Task: estimate the r²SCAN result for GeSi₅ in Cmc2₁ (remark: without LO-TO splitting).
Answer: highest zone-center phonon 526 cm⁻¹

Q: What does DD-r2SCANH give for B3 MgSe (+2.25% biaxial strain in the (111) plane)?
A: The calculated band gap is 4.2 eV.
Experimentally, unstrained MgSe (zinc blende, F-43m) has a band gap of 4.05 eV (300 K).

Q: What does r²SCAN give for FeRhCoSi in F-43m (+2% uniaxial strain along [001], other dimensions held) (remark: without LO-TO splitting)?
A: The highest zone-center phonon is 281 cm⁻¹.

Task: estimate the GGA-PBEsol result for CaCuBiTe3 in P21/m.
Answer: volume 29 Å³ per atom

Task: estimate the MS2 result for CuAu-I ordered In₀.₅Ga₀.₅As in P-4m2 (+1% uniaxial strain along [001]).
Answer: volume 25 Å³ per atom

Task: estimate the r2SCAN+SOC result for Ba2SrLa3Ca6 in I4mm.
Answer: volume 46 Å³ per atom

Q: What does MS0 give for NaLiSnO₃ in C2?
A: The calculated band gap is 2.8 eV.

Q: What does PBEsol+DMFT give for Sr₂RuAgSi₂ in P-4m2?
A: The calculated band gap is 0.0 eV.

Q: What does GGA-PBEsol give for RbPbIrH6 in F-43m (remark: without LO-TO splitting)?
A: The highest zone-center phonon is 1984 cm⁻¹.

Task: estimate the GGA-PBEsol result for Ca6Se3Te2S in C2/m.
Answer: calculated band gap 1.6 eV

Q: What does r2SCAN+D3(BJ) give for Hf₂TaSe₄Te₂ in P3m1 (+1% uniaxial strain along [1-100])?
A: The lattice constant a is 3.758 Å, the lattice constant c is 19.24 Å, the density is 7.871 g/cm³, the mean distance to the nearest neighbour is 2.688 Å, the shortest distance from Hf to its first shell of neighbours is 2.639 Å and the longest distance from Hf to its first shell of neighbours is 2.871 Å.

Task: estimate the GGA-PBEsol result for FrPtClF₅ in Cm.
Answer: transverse speed of sound in a polycrystal 0.758 km/s and elastic Debye temperature 91.84 K